Computed values

Formula; Case; Method; Remark; Result
amorphous InGaZnO_x (In/Ga/Zn molar ratio 3/2/1); O atom (neighbours Ga at 1.85 Å (which has 4 O), Zn at 1.95 Å (4 O), In at 2.16 Å (5 O)), undefected host, quenched structure no. 1, broadening width 1 eV, energies corrected to reproduce the experimental peak in ZnO; r²SCAN with a full core hole; "not checked against measurements; a learned potential made the glass"; "oxygen K-edge photoabsorption cross section at peak 1 of 4 0.87 Mb; O K-edge XAS intensity at the top of peak 2 of 4 (as a cross section) 0.73 Mb; σ_abs at the 3rd of 4 O K-edge peaks 0.62 Mb; O K-edge XAS peak cross-section (peak 4 of 4) 0.42 Mb"
Ga2O3 in the amorphous phase; "O atom (neighbours Ga at 1.81 Å (which has 4 O), Ga at 1.82 Å (4 O), Ga at 1.92 Å (3 O); 3.01 Å from the defect) at an O vacancy (charge 0; the missing O was bonded to 3 Ga; nearest metals Ga at 1.6 Å, Ga at 1.6 Å, Ga at 2.7 Å, Ga at 3.1 Å and Ga at 3.6 Å), spectrum broadened by 1 eV, photon energies calibrated using the experimental ZnO peak"; r²SCAN with a full core hole; "not checked against measurements; a learned potential made the glass"; "oxygen K-edge photoabsorption cross section at peak 1 of 2 1.39 Mb; O K-edge XAS intensity at the top of peak 2 of 2 (as a cross section) 0.36 Mb"
a-In-Zn-O (cation ratio In:Zn = 1:5); "O atom (of a hydroxyl; neighbours Zn at 2.01 Å (which has 4 O), Zn at 2.14 Å (4 O), In at 2.49 Å (6 O); H at 0.976 Å; 0.98 Å from the defect) at interstitial H (charge +1; as a hydroxyl; nearest metals Zn at 2.4 Å, Zn at 2.4 Å, Zn at 2.6 Å, Zn at 2.6 Å and In at 2.7 Å), spectrum broadened by 1 eV, photon energies calibrated using the experimental ZnO peak"; LAK with a full core hole on r²SCAN geometries; "not checked against measurements; a learned potential made the glass"; "oxygen K-edge photoabsorption cross section at peak 1 of 2 1.73 Mb; O K-edge XAS intensity at the top of peak 2 of 2 (as a cross section) 0.40 Mb"
In2O3 in the amorphous phase; "O atom (of a hydroxyl; neighbours In at 2.12 Å (which has 5 O), In at 2.19 Å (6 O); H at 0.988 Å; 0.99 Å from the defect) at interstitial H (charge +1; as a hydroxyl; nearest metals In at 2.5 Å, In at 2.6 Å, In at 2.7 Å, In at 2.8 Å and In at 3.0 Å), spectrum broadened by 1 eV, photon energies calibrated using the experimental ZnO peak"; LAK with a full core hole on r²SCAN geometries; "not checked against measurements; a learned potential made the glass"; "oxygen K-edge photoabsorption cross section at peak 1 of 3 0.70 Mb; O K-edge XAS intensity at the top of peak 2 of 3 (as a cross section) 1.07 Mb; σ_abs at the 3rd of 3 O K-edge peaks 0.89 Mb"
amorphous In-Ga oxide (In:Ga = 1:1); "O atom (of a hydroxyl; neighbours Ga at 1.95 Å (which has 5 O), In at 2.16 Å (5 O); H at 0.975 Å; 0.98 Å from the defect) at interstitial H (charge +1; as a hydroxyl; nearest metals Ga at 2.4 Å, Ga at 2.4 Å, In at 2.8 Å, In at 2.9 Å and Ga at 3.0 Å), 1 eV broadening, energy scale calibrated to ZnO's measured peak"; LAK with a full core hole on r²SCAN geometries; "not checked against measurements; a learned potential made the glass; includes a lasting rearrangement of the glass"; "oxygen K-edge photoabsorption cross section at peak 1 of 2 1.05 Mb; O K-edge XAS intensity at the top of peak 2 of 2 (as a cross section) 1.19 Mb"
a-Ga-Zn-O (cation ratio Ga:Zn = 5:1); O atom (neighbours Ga at 1.81 Å (which has 4 O), Ga at 1.83 Å (4 O), Ga at 2.23 Å (5 O)), undefected host, quenched structure no. 6, broadening width 1 eV, energies corrected to reproduce the experimental peak in ZnO; r²SCAN with a full core hole; "not checked against measurements; a learned potential made the glass"; "oxygen K-edge photoabsorption cross section at peak 1 of 3 1.02 Mb; O K-edge XAS intensity at the top of peak 2 of 3 (as a cross section) 0.94 Mb; σ_abs at the 3rd of 3 O K-edge peaks 0.72 Mb"
a-In-Zn-O (cation ratio In:Zn = 2:1); O atom (neighbours In at 2.12 Å (which has 5 O), In at 2.16 Å (6 O), In at 2.18 Å (5 O), In at 2.24 Å (5 O)), undefected host, quenched structure no. 2, broadening width 1 eV, energies corrected to reproduce the experimental peak in ZnO; r²SCAN with a full core hole; "not checked against measurements; a learned potential made the glass"; "oxygen K-edge photoabsorption cross section at peak 1 of 3 1.25 Mb; O K-edge XAS intensity at the top of peak 2 of 3 (as a cross section) 0.70 Mb; σ_abs at the 3rd of 3 O K-edge peaks 0.46 Mb"
a-InGaZnO4 (cooling rate 3 K/ps); O atom (neighbours Ga at 1.83 Å (which has 5 O), In at 2.08 Å (6 O), In at 2.12 Å (5 O)), undefected host, quenched structure no. 5, broadening width 1 eV, energies corrected to reproduce the experimental peak in ZnO; r²SCAN with half a core hole; "not checked against measurements; a learned potential made the glass"; "oxygen K-edge photoabsorption cross section at peak 1 of 3 0.90 Mb; O K-edge XAS intensity at the top of peak 2 of 3 (as a cross section) 0.95 Mb; σ_abs at the 3rd of 3 O K-edge peaks 1.10 Mb"
a-Ga-Zn-O (cation ratio Ga:Zn = 1:1); O atom (neighbours Ga at 1.88 Å (which has 4 O), Zn at 1.93 Å (4 O), Ga at 1.96 Å (5 O)), undefected host, quenched structure no. 1, broadening width 1 eV, energies corrected to reproduce the experimental peak in ZnO; r²SCAN with half a core hole; "not checked against measurements; a learned potential made the glass"; "oxygen K-edge photoabsorption cross section at peak 1 of 5 1.13 Mb; O K-edge XAS intensity at the top of peak 2 of 5 (as a cross section) 1.25 Mb; σ_abs at the 3rd of 5 O K-edge peaks 0.63 Mb; O K-edge XAS peak cross-section (peak 4 of 5) 0.52 Mb; O K-edge XAS peak cross-section (peak 5 of 5) 0.55 Mb"
amorphous InGaZnO_x (In/Ga/Zn molar ratio 1/3/6); "O atom (neighbours Zn at 1.97 Å (which has 4 O), Zn at 2.04 Å (4 O), In at 2.09 Å (5 O), In at 2.33 Å (6 O); 2.45 Å from the defect) at an O vacancy (charge 0; the missing O was bonded to 1 Ga and 3 Zn; nearest metals Ga at 1.4 Å, Zn at 1.7 Å, Zn at 1.8 Å, Zn at 2.5 Å and Zn at 3.5 Å), spectrum broadened by 1 eV, photon energies calibrated using the experimental ZnO peak"; r²SCAN with a full core hole; "not checked against measurements; a learned potential made the glass"; "oxygen K-edge photoabsorption cross section at peak 1 of 3 1.15 Mb; O K-edge XAS intensity at the top of peak 2 of 3 (as a cross section) 0.66 Mb; σ_abs at the 3rd of 3 O K-edge peaks 0.64 Mb"
amorphous In-Ga-Zn oxide (In:Ga:Zn = 2:1:2); "O atom (of a hydroxyl; neighbours Zn at 2.03 Å (which has 5 O), Zn at 2.20 Å (4 O), In at 2.28 Å (5 O); H at 0.968 Å; 0.97 Å from the defect) at interstitial H (charge +1; as a hydroxyl; nearest metals Zn at 2.5 Å, Zn at 2.6 Å, In at 2.8 Å, In at 2.8 Å and In at 3.2 Å), 1 eV broadening, energy scale calibrated to ZnO's measured peak"; r²SCAN with a full core hole; "not checked against measurements; a learned potential made the glass; includes a lasting rearrangement of the glass"; "oxygen K-edge photoabsorption cross section at peak 1 of 3 1.13 Mb; O K-edge XAS intensity at the top of peak 2 of 3 (as a cross section) 0.92 Mb; σ_abs at the 3rd of 3 O K-edge peaks 0.42 Mb"
amorphous InGaZnO_x (In/Ga/Zn molar ratio 5/1/6); O atom (neighbours Ga at 1.87 Å (which has 4 O), In at 2.13 Å (6 O), In at 2.35 Å (6 O), In at 2.43 Å (5 O)), undefected host, quenched structure no. 7, broadening width 1 eV, energies corrected to reproduce the experimental peak in ZnO; r²SCAN with half a core hole; "not checked against measurements; a learned potential made the glass"; "oxygen K-edge photoabsorption cross section at peak 1 of 4 0.95 Mb; O K-edge XAS intensity at the top of peak 2 of 4 (as a cross section) 0.69 Mb; σ_abs at the 3rd of 4 O K-edge peaks 1.03 Mb; O K-edge XAS peak cross-section (peak 4 of 4) 1.05 Mb"
amorphous InGaZnO_x (In/Ga/Zn molar ratio 3/1/2); O atom (neighbours Ga at 1.87 Å (which has 4 O), Ga at 1.88 Å (4 O), Ga at 1.89 Å (4 O)), undefected host, quenched structure no. 7, broadening width 1 eV, energies corrected to reproduce the experimental peak in ZnO; LAK with a full core hole on r²SCAN geometries; "not checked against measurements; a learned potential made the glass"; "oxygen K-edge photoabsorption cross section at peak 1 of 4 1.33 Mb; O K-edge XAS intensity at the top of peak 2 of 4 (as a cross section) 0.70 Mb; σ_abs at the 3rd of 4 O K-edge peaks 0.64 Mb; O K-edge XAS peak cross-section (peak 4 of 4) 0.33 Mb"
a-In-Ga-O (cation ratio In:Ga = 2:1); "O atom (neighbours Ga at 1.89 Å (which has 4 O), Ga at 1.94 Å (4 O), In at 2.39 Å (6 O); 3.24 Å from the defect) at an O vacancy (charge 0; the missing O was bonded to 1 In and 2 Ga; nearest metals In at 1.7 Å, Ga at 1.8 Å, Ga at 2.5 Å, Ga at 3.3 Å and In at 3.4 Å), spectrum broadened by 1 eV, photon energies calibrated using the experimental ZnO peak"; r²SCAN with a full core hole; "not checked against measurements; a learned potential made the glass; includes a lasting rearrangement of the glass"; "oxygen K-edge photoabsorption cross section at peak 1 of 3 1.29 Mb; O K-edge XAS intensity at the top of peak 2 of 3 (as a cross section) 0.67 Mb; σ_abs at the 3rd of 3 O K-edge peaks 0.45 Mb"
amorphous Ga-Zn oxide (Ga:Zn = 1:5); "O atom (neighbours Zn at 1.95 Å (which has 4 O), Zn at 1.97 Å (4 O), Zn at 1.99 Å (4 O), Zn at 2.01 Å (4 O); 2.16 Å from the defect) at an O vacancy (charge +2; the missing O was bonded to 4 Zn; nearest metals Zn at 2.1 Å, Zn at 2.4 Å, Zn at 2.5 Å, Zn at 2.5 Å and Zn at 3.0 Å), 1 eV broadening, energy scale calibrated to ZnO's measured peak"; LAK with a full core hole on r²SCAN geometries; "not checked against measurements; a learned potential made the glass"; "oxygen K-edge photoabsorption cross section at peak 1 of 3 0.97 Mb; O K-edge XAS intensity at the top of peak 2 of 3 (as a cross section) 0.73 Mb; σ_abs at the 3rd of 3 O K-edge peaks 0.47 Mb"
amorphous InGaZnO_x (In/Ga/Zn molar ratio 1/3/2); O atom (neighbours Ga at 1.96 Å (which has 5 O), Zn at 2.04 Å (5 O), In at 2.11 Å (6 O), Ga at 2.16 Å (5 O)), undefected host, quenched structure no. 8, broadening width 1 eV, energies corrected to reproduce the experimental peak in ZnO; LAK with a full core hole on r²SCAN geometries; "not checked against measurements; a learned potential made the glass"; "oxygen K-edge photoabsorption cross section at peak 1 of 4 0.93 Mb; O K-edge XAS intensity at the top of peak 2 of 4 (as a cross section) 0.76 Mb; σ_abs at the 3rd of 4 O K-edge peaks 0.56 Mb; O K-edge XAS peak cross-section (peak 4 of 4) 0.46 Mb"
a-Ga-Zn-O (cation ratio Ga:Zn = 2:1); O atom (neighbours Ga at 1.82 Å (which has 4 O), Ga at 1.84 Å (4 O), Ga at 1.99 Å (5 O)), undefected host, quenched structure no. 3, broadening width 1 eV, energies corrected to reproduce the experimental peak in ZnO; r²SCAN with half a core hole; "not checked against measurements; a learned potential made the glass"; "oxygen K-edge photoabsorption cross section at peak 1 of 2 1.26 Mb; O K-edge XAS intensity at the top of peak 2 of 2 (as a cross section) 0.74 Mb"
amorphous InGaZnO_x (In/Ga/Zn molar ratio 5/1/3); O atom (neighbours Zn at 1.99 Å (which has 4 O), In at 2.21 Å (5 O), In at 2.26 Å (6 O), In at 2.35 Å (6 O)), undefected host, quenched structure no. 6, broadening width 1 eV, energies corrected to reproduce the experimental peak in ZnO; r²SCAN with half a core hole; "not checked against measurements; a learned potential made the glass"; "oxygen K-edge photoabsorption cross section at peak 1 of 3 1.16 Mb; O K-edge XAS intensity at the top of peak 2 of 3 (as a cross section) 0.91 Mb; σ_abs at the 3rd of 3 O K-edge peaks 0.47 Mb"
a-Ga-Zn-O (cation ratio Ga:Zn = 1:2); O atom (neighbours Ga at 1.83 Å (which has 4 O), Zn at 1.92 Å (4 O), Zn at 1.98 Å (5 O), Zn at 2.47 Å (5 O)), undefected host, quenched structure no. 4, broadening width 1 eV, energies corrected to reproduce the experimental peak in ZnO; r²SCAN with a full core hole; "not checked against measurements; a learned potential made the glass"; "oxygen K-edge photoabsorption cross section at peak 1 of 3 1.14 Mb; O K-edge XAS intensity at the top of peak 2 of 3 (as a cross section) 0.98 Mb; σ_abs at the 3rd of 3 O K-edge peaks 0.43 Mb"
amorphous In-Ga-Zn oxide (In:Ga:Zn = 3:1:1); "O atom (neighbours Ga at 1.87 Å (which has 4 O), In at 2.18 Å (5 O), In at 2.26 Å (3 O), In at 2.34 Å (6 O); 2.45 Å from the defect) at an O vacancy (charge 0; the missing O was bonded to 2 In and 1 Ga; nearest metals In at 1.4 Å, Ga at 1.8 Å, In at 2.9 Å, In at 3.3 Å and Zn at 3.5 Å), 1 eV broadening, energy scale calibrated to ZnO's measured peak"; r²SCAN with a full core hole; "not checked against measurements; a learned potential made the glass; includes a lasting rearrangement of the glass"; "oxygen K-edge photoabsorption cross section at peak 1 of 5 1.06 Mb; O K-edge XAS intensity at the top of peak 2 of 5 (as a cross section) 0.64 Mb; σ_abs at the 3rd of 5 O K-edge peaks 0.81 Mb; O K-edge XAS peak cross-section (peak 4 of 5) 0.46 Mb; O K-edge XAS peak cross-section (peak 5 of 5) 0.44 Mb"
amorphous In-Ga-Zn oxide (In:Ga:Zn = 1:1:4); O atom (neighbours Zn at 1.91 Å (which has 4 O), Zn at 2.00 Å (4 O), Zn at 2.11 Å (4 O), In at 2.16 Å (6 O)), defect-free, quenched sample 5, 1 eV broadening, energy scale calibrated to ZnO's measured peak; r²SCAN with half a core hole; "not checked against measurements; a learned potential made the glass"; "oxygen K-edge photoabsorption cross section at peak 1 of 2 1.26 Mb; O K-edge XAS intensity at the top of peak 2 of 2 (as a cross section) 0.55 Mb"
amorphous In-Ga-Zn oxide (In:Ga:Zn = 2:2:1); O atom (neighbours Ga at 1.86 Å (which has 4 O), Zn at 1.95 Å (4 O), Zn at 1.97 Å (4 O)), defect-free, quenched sample 5, 1 eV broadening, energy scale calibrated to ZnO's measured peak; r²SCAN with half a core hole; "not checked against measurements; a learned potential made the glass"; "oxygen K-edge photoabsorption cross section at peak 1 of 2 1.01 Mb; O K-edge XAS intensity at the top of peak 2 of 2 (as a cross section) 1.20 Mb"
amorphous InGaZnO_x (In/Ga/Zn molar ratio 2/1/3); O atom (neighbours In at 2.05 Å (which has 5 O), Zn at 2.16 Å (5 O), In at 2.28 Å (6 O), In at 2.29 Å (6 O)), undefected host, quenched structure no. 6, broadening width 1 eV, energies corrected to reproduce the experimental peak in ZnO; r²SCAN with half a core hole; "not checked against measurements; a learned potential made the glass"; "oxygen K-edge photoabsorption cross section at peak 1 of 2 1.12 Mb; O K-edge XAS intensity at the top of peak 2 of 2 (as a cross section) 0.98 Mb"
amorphous In-Zn oxide (In:Zn = 5:1); O atom (neighbours In at 2.04 Å (which has 5 O), In at 2.08 Å (5 O), In at 2.20 Å (6 O)), defect-free, quenched sample 5, 1 eV broadening, energy scale calibrated to ZnO's measured peak; r²SCAN with half a core hole; "not checked against measurements; a learned potential made the glass"; "oxygen K-edge photoabsorption cross section at peak 1 of 5 0.86 Mb; O K-edge XAS intensity at the top of peak 2 of 5 (as a cross section) 0.83 Mb; σ_abs at the 3rd of 5 O K-edge peaks 0.89 Mb; O K-edge XAS peak cross-section (peak 4 of 5) 0.54 Mb; O K-edge XAS peak cross-section (peak 5 of 5) 0.44 Mb"
a-In-Ga-O (cation ratio In:Ga = 1:2); "O atom (neighbours Ga at 1.81 Å (which has 4 O), Ga at 1.89 Å (6 O), In at 2.03 Å (5 O); 2.52 Å from the defect) at an O vacancy (charge 0; the missing O was bonded to 2 In and 2 Ga; nearest metals Ga at 1.8 Å, In at 1.8 Å, Ga at 2.2 Å, In at 2.8 Å and Ga at 3.5 Å), spectrum broadened by 1 eV, photon energies calibrated using the experimental ZnO peak"; LAK with a full core hole on r²SCAN geometries; "not checked against measurements; a learned potential made the glass; includes a lasting rearrangement of the glass"; "oxygen K-edge photoabsorption cross section at peak 1 of 2 0.81 Mb; O K-edge XAS intensity at the top of peak 2 of 2 (as a cross section) 1.07 Mb"
amorphous InGaZnO_x (In/Ga/Zn molar ratio 2/3/1); O atom (neighbours Ga at 1.86 Å (which has 4 O), Ga at 1.90 Å (4 O), Ga at 2.09 Å (5 O)), undefected host, quenched structure no. 7, broadening width 1 eV, energies corrected to reproduce the experimental peak in ZnO; LAK with a full core hole on r²SCAN geometries; "not checked against measurements; a learned potential made the glass"; "oxygen K-edge photoabsorption cross section at peak 1 of 3 1.54 Mb; O K-edge XAS intensity at the top of peak 2 of 3 (as a cross section) 0.82 Mb; σ_abs at the 3rd of 3 O K-edge peaks 0.49 Mb"
amorphous InGaZnO_x (In/Ga/Zn molar ratio 1/1/2); O atom (neighbours Ga at 1.90 Å (which has 4 O), Zn at 2.20 Å (4 O), In at 2.24 Å (6 O), In at 2.25 Å (5 O)), undefected host, quenched structure no. 7, broadening width 1 eV, energies corrected to reproduce the experimental peak in ZnO; r²SCAN with a full core hole; "not checked against measurements; a learned potential made the glass"; "oxygen K-edge photoabsorption cross section at peak 1 of 2 1.49 Mb; O K-edge XAS intensity at the top of peak 2 of 2 (as a cross section) 0.51 Mb"
a-In-Zn-O (cation ratio In:Zn = 1:1); "O atom (neighbours Zn at 2.04 Å (which has 5 O), In at 2.11 Å (6 O), In at 2.18 Å (3 O), In at 2.23 Å (6 O); 3.4 Å from the defect) at an O vacancy (charge 0; the missing O was bonded to 2 In and 2 Zn; nearest metals In at 1.4 Å, Zn at 1.7 Å, In at 2.6 Å, Zn at 2.7 Å and Zn at 3.0 Å), spectrum broadened by 1 eV, photon energies calibrated using the experimental ZnO peak"; r²SCAN with half a core hole; "not checked against measurements; a learned potential made the glass; it may ionize in a larger cell"; "oxygen K-edge photoabsorption cross section at peak 1 of 2 1.15 Mb; O K-edge XAS intensity at the top of peak 2 of 2 (as a cross section) 0.89 Mb"
amorphous In-Zn oxide (In:Zn = 1:3); O atom (neighbours Zn at 2.01 Å (which has 4 O), Zn at 2.01 Å (5 O), In at 2.09 Å (5 O), Zn at 2.10 Å (4 O)), defect-free, quenched sample 6, 1 eV broadening, energy scale calibrated to ZnO's measured peak; r²SCAN with half a core hole; "not checked against measurements; a learned potential made the glass"; "oxygen K-edge photoabsorption cross section at peak 1 of 4 1.23 Mb; O K-edge XAS intensity at the top of peak 2 of 4 (as a cross section) 0.91 Mb; σ_abs at the 3rd of 4 O K-edge peaks 0.58 Mb; O K-edge XAS peak cross-section (peak 4 of 4) 0.54 Mb"
amorphous InGaZnO_x (In/Ga/Zn molar ratio 10/1/1); O atom (neighbours In at 2.12 Å (which has 6 O), In at 2.15 Å (6 O), In at 2.15 Å (6 O), In at 2.49 Å (6 O)), undefected host, quenched structure no. 6, broadening width 1 eV, energies corrected to reproduce the experimental peak in ZnO; LAK with a full core hole on r²SCAN geometries; "not checked against measurements; a learned potential made the glass"; "oxygen K-edge photoabsorption cross section at peak 1 of 2 0.80 Mb; O K-edge XAS intensity at the top of peak 2 of 2 (as a cross section) 0.79 Mb"
amorphous InGaZnO_x (In/Ga/Zn molar ratio 4/2/3); mean spectrum of 48 random O atoms, undefected, smeared by 1 eV, with the energy correction that puts the ZnO peak at its measured position; r²SCAN with half a core hole; "not checked against measurements; a learned potential made the glass"; "oxygen K-edge photoabsorption cross section at peak 1 of 2 0.90 Mb; O K-edge XAS intensity at the top of peak 2 of 2 (as a cross section) 0.88 Mb"
a-In-Ga-O (cation ratio In:Ga = 3:1); O atom (neighbours In at 2.14 Å (which has 4 O), In at 2.15 Å (5 O), In at 2.29 Å (5 O), In at 2.37 Å (6 O)), undefected host, quenched structure no. 6, broadening width 1 eV, energies corrected to reproduce the experimental peak in ZnO; r²SCAN with half a core hole; "not checked against measurements; a learned potential made the glass"; "oxygen K-edge photoabsorption cross section at peak 1 of 3 1.68 Mb; O K-edge XAS intensity at the top of peak 2 of 3 (as a cross section) 0.79 Mb; σ_abs at the 3rd of 3 O K-edge peaks 0.63 Mb"